Simulation summary

tin silicide SnSi3 (space group P1) by LDA (remark: doubtful: it includes the strain energy of another functional's geometry) -> energy of mixing from Si and Sn in the R-3 structure 83.80 meV/atom